## bare zinc-blende ZnS(110), C atom (bonded to 3 H and C) of intact adsorbed EtOH, adsorbate coverage of 0.82 per nm²
PBEsol ΔSCF on r²SCAN+rVV10 geometries results
remark: not checked against measurements
core-level C 1s binding-energy shift (relative to C bonded to 3 H and C in gaseous EtOH): -0.17 eV

## hydroxylated m-HfO2(-111) slab with 2.3 singly coordinated and 2.3 bridge-bonded OH groups per nm² of surface, C atom (bonded to 3 H and C; one of 2 alike) of intact adsorbed acetylacetone (enol), adsorbate coverage of 0.76 per nm²
HSE06 ΔSCF on r²SCAN+rVV10 geometries results
remark: not checked against measurements; at best metastable, as a reacted form is lower; a bond of the surface opens
core-level C 1s binding-energy shift (relative to C bonded to 3 H and C in gaseous Hacac, a mean over 2 such atoms): -1.42 eV

## gaseous fluorotrimethylsilane (SiMe3F), C atom (bonded to 3 H and Si; one of 3 alike), isolated molecular species
CCSD(T) with a fixed core hole on r²SCAN+rVV10 geometries results
core-level C 1s binding-energy shift (relative to C bonded to 4 H in gaseous CH4): -0.72 eV

## Ru(0001) slab with an ordered (2×2) overlayer of O adatoms in threefold hcp positions (¼ monolayer), C atom (in C9H15Pt; bonded to H, 2 C and Pt; one of 4 alike) of the adsorbed product of the step Pt(MeCp)Me3 → C9H15Pt* + H* (Pt(MeCp)Me3 dissociates at a C-H bond of the ring's methyl), adsorbate coverage of 0.99 per nm²
PBEsol ΔSCF on r²SCAN+rVV10 geometries results
remark: not checked against measurements; the product may have lower forms
core-level C 1s binding-energy shift (relative to C bonded to H, 2 C and Pt in gaseous Pt(MeCp)Me3, C-C 1.43 Å, C-Pt 2.33 Å, after adding the adsorbate-free surface's work function): -0.20 eV

## am-SiO2 with a surface OH concentration of 4.1 per nm², C atom (in C7H9O2Si; bonded to 3 H and O) of the adsorbed product of the step O-SiPh(OMe)2* + H2O → O-SiPh(OH)(OMe)* + MeOH (earlier: SiPh(OMe)3 binds at O-H and loses OMe as MeOH), adsorbate coverage of 0.69 per nm²
r²SCAN ΔSCF on r²SCAN+rVV10 geometries results
remark: not checked against measurements; one small patch, and a learned potential made the glass; the surface is metastable, as it has a lower form; the product may have lower forms
core-level C 1s binding-energy shift (relative to C bonded to 3 H and O in gaseous SiPh(OMe)3): 0.32 eV

## am-Ta2O5 with a surface OH concentration of 4.7 per nm², C atom (in C6H16HfN2; bonded to 2 H, N and C; one of 2 alike) of the adsorbed product of the step O-H* + O-Hf(NEtMe)3* → (O)2Hf(NEtMe)2* + HNEtMe (earlier: Hf(NEtMe)4 binds at O-H and loses NEtMe as HNEtMe), adsorbate coverage of 0.79 per nm²
r²SCAN ΔSCF on r²SCAN+rVV10 geometries results
remark: not checked against measurements; one small patch, and a learned potential made the glass; the surface is metastable, as it has a lower form; the product may have lower forms
core-level C 1s binding-energy shift (relative to C bonded to 2 H, N and C in gaseous Hf(NEtMe)4): -0.45 eV
initial-state part of the C 1s shift (relative to C bonded to 2 H, N and C in gaseous Hf(NEtMe)4): 0.22 eV
final-state (screening) part of the C 1s shift (relative to C bonded to 2 H, N and C in gaseous Hf(NEtMe)4): -0.67 eV

## SiO2/4H-SiC (polar faces), C atom (bonded to 1 H at 1.08 Å and 3 Si at 1.85 to 1.86 Å; bonded to the added H; 3.9 Å into the 4H-SiC from the interface at the Si face (0001) of 4H-SiC) at a Si vacancy with added 3 H (charge -1; 3.4 Å into the 4H-SiC from the interface at the Si face (0001) of 4H-SiC) in a stack
HSE06 ΔSCF results
remark: atoms' shifts narrowly missed their lab check; one small model of the interface
core-level C 1s binding-energy shift (relative to the same atom without the defect): -0.50 eV

## clean Cu2O(111), C atom (bonded to 3 H and Si; one of 2 alike) of intact adsorbed SiMe2(NMe2)2, adsorbate coverage of 0.81 per nm²
PBEsol ΔSCF on r²SCAN+rVV10 geometries results
remark: not checked against measurements; another termination may be more stable; the surface is metastable, as it has a lower form
core-level C 1s binding-energy shift (relative to C bonded to 3 H and Si in gaseous SiMe2(NMe2)2): 0.09 eV

## Ir(111), with a quarter layer of O in fcc hollows (2×2), C atom (in C7H9Ru; bonded to H, 2 C and Ru; one of 4 alike) of the adsorbed product of the step Ru(EtCp)2 → Ru(EtCp)* + EtCp*, coverage 0.98 per nm²
PBEsol ΔSCF on r²SCAN+rVV10 geometries results
remark: not checked against measurements; the product may have lower forms
core-level C 1s binding-energy shift (relative to C bonded to H, 2 C and Ru in gaseous Ru(EtCp)2, the lower in binding energy of 2 such, after adding the adsorbate-free surface's work function): 0.26 eV

## dimerized Si(100) (2×1) fully covered by NH2/H pairs, one per dimer, with the NH2 groups in line along one side of the row, C atom (in CH2O2; bonded to H and 2 O, and to Si of the surface) of reacted HCOOH (inserted into a surface Si-Si bond), adsorbate coverage of 0.85 per nm²
r²SCAN ΔSCF on r²SCAN+rVV10 geometries results
remark: not checked against measurements; other products may be lower
core-level C 1s binding-energy shift (relative to C bonded to H and 2 O in gaseous HCOOH): -4.40 eV
initial-state part of the C 1s shift (relative to C bonded to H and 2 O in gaseous HCOOH): -1.08 eV
final-state (screening) part of the C 1s shift (relative to C bonded to H and 2 O in gaseous HCOOH): -3.32 eV

## hydroxylated (001) face of anatase-phase TiO2 bearing 4.7 terminal OH groups per square nanometer, C atom (bonded to 3 H and O; one of 3 alike) of intact adsorbed Si(nPr)(OMe)3, adsorbate coverage of 0.78 per nm²
HSE06 ΔSCF on r²SCAN+rVV10 geometries results
remark: not checked against measurements; the real surface's full reconstruction is left out
core-level C 1s binding-energy shift (relative to C bonded to 3 H and O in gaseous Si(nPr)(OMe)3, a mean over 3 such atoms): -0.16 eV

## 4H-SiC (P63mc), C on Si's site next to Ti on Si's site, 4H polytype, charge 0, on the Si site with 4 C at 1.88 to 1.89 Å, atom: C with 4 C at 1.63 to 1.69 Å, part of the defect
PBEsol ΔSCF on r²SCAN geometries results
remark: such values missed their lab check
core-level C 1s binding-energy shift (relative to the mean over C's sites in the perfect crystal): 3.22 eV

## bare (110)-oriented molybdenum surface, C atom (bonded to H and 2 C, and to 2 Mo of the surface; one of 3 alike) of intact adsorbed MgCp2, adsorbate coverage of 0.89 per nm²
PBEsol ΔSCF on r²SCAN+rVV10 geometries results
remark: not checked against measurements; partly dissociated, with a bond stretched by over 18%
core-level C 1s binding-energy shift (relative to C bonded to H, 2 C and Mg in gaseous MgCp2, after adding the adsorbate-free surface's work function): -1.06 eV

## Si0.5Ge0.5(100)-2×1 with 1 ML of Cl (one on every dimer atom), C atom (in C6H16NSi; bonded to 3 H and C; one of 4 alike) of reacted SiH3(NiPr2) (split into C6H16ClNSi (with Cl from the slab, with no bond to the surface) and H (on Ge)), adsorbate coverage of 0.82 per nm²
HSE06 ΔSCF on r²SCAN+rVV10 geometries results
remark: not checked against measurements; one random arrangement of the alloy; other products may be lower
core-level C 1s binding-energy shift (relative to C bonded to 3 H and C in gaseous SiH3(NiPr2)): -0.68 eV

## bare Cu(111), C atom (bonded to 3 H and O; one of 4 alike) of intact adsorbed Ti(OMe)4, coverage 1.14 per nm²
RPBE ΔSCF on r²SCAN+rVV10 geometries results
remark: not checked against measurements; the hole is probably overscreened in this small cell; a charge-transfer final state, so the main line may lie higher
core-level C 1s binding-energy shift (relative to C bonded to 3 H and O in gaseous Ti(OMe)4, after adding the adsorbate-free surface's work function): -0.37 eV

## hydroxylated hexagonal La2O3(0001) (10.0 OH/nm²), C atom (in C7H11HfN; bonded to 3 H and N; one of 2 alike) of the adsorbed product of the step O-H* + O-Hf(C5H5)(NMe2)2* → (O)2Hf(C5H5)(NMe2)* + HNMe2 (earlier: HfCp(NMe2)3 binds at O-H and loses NMe2 as HNMe2), adsorbate coverage of 0.83 per nm²
r²SCAN ΔSCF on r²SCAN+rVV10 geometries results
remark: not checked against measurements; one of several forms of this termination; the surface is metastable, as it has a lower form; the product may have lower forms; a little less sure, as it converged slowly
core-level C 1s binding-energy shift (relative to C bonded to 3 H and N in gaseous HfCp(NMe2)3): -0.93 eV
final-state (screening) part of the C 1s shift (relative to C bonded to 3 H and N in gaseous HfCp(NMe2)3): -0.80 eV